Simulation summary

Q: What does HSE06 give for monoclinic Cd3In2Br8 (cadmium indium bromide) [C2/m]?
A: The calculated electronic band gap is 3.0 eV.